WSi3 (I4/mmm) was studied in r2SCAN meta-GGA, where its V/N equals 14.4 Å³/atom. monoclinic Li6Ir2O7 (C2/m, No. 12) was studied in r2SCAN meta-GGA, where its V/N equals 10.8 Å³/atom. hexagonal La2In3N5 (P63/mmc, No. 194) was studied in r2SCAN meta-GGA, where its V/N equals 17.7 Å³/atom. Within DFT (PBEsol), orthorhombic V3BO (Cmcm, No. 63) is found to have a V/N of 9.7 Å³/atom. Ca2Si3S (P-3m1) was studied in r2SCAN meta-GGA, where its V/N equals 22.2 Å³/atom. Within r2SCAN meta-GGA, orthorhombic TaWNi6 (Pmm2, No. 25) is found to have a V/N of 11.8 Å³/atom. Within r2SCAN meta-GGA, FeRu3Al2 (P-3m1) is found to have a V/N of 13.1 Å³/atom. tetragonal MnCr2VTe6 (I41/amd, No. 141) was studied in r2SCAN meta-GGA, where its V/N equals 27.8 Å³/atom. monoclinic FeScAl2N4 (Pc, No. 7) was studied in r2SCAN meta-GGA, where its V/N equals 11.6 Å³/atom. Within r2SCAN meta-GGA, tetragonal Be2ZnP2 (P-4m2, No. 115) is found to have a V/N of 14.9 Å³/atom. Within r2SCAN+rVV10, orthorhombic HfSn2O6 (Pmn21, No. 31) is found to have a V/N of 12.2 Å³/atom. Within r2SCAN+rVV10, monoclinic YMoSe3 (P21/c, No. 14) (NM calculation) is found to have a V/N of 20.6 Å³/atom.